the SiO2/4H-SiC(1-100) interface with one nearby Si atom replaced by C (site coordinated to 4 C in the 4H-SiC layer, at a distance of 2.0 Å from interface 1) was studied in DFT-HSE06 (remark: one site in one model; this method missed its lab check), where its ε(+1/0) − E_VBM, 4H-SiC equals 0.44 eV, its E_CBM − ε(+1/0) in 4H-SiC equals 2.69 eV, its trap energy ET − EV for the +1/0 transition, with respect to the a-SiO2 valence band equals 2.59 eV, its Ec − E(+1/0), amorphous SiO2 equals 4.88 eV, its ε(0/-1) − E_VBM, 4H-SiC equals 3.08 eV and its E_CBM − ε(0/-1) in 4H-SiC equals 0.05 eV.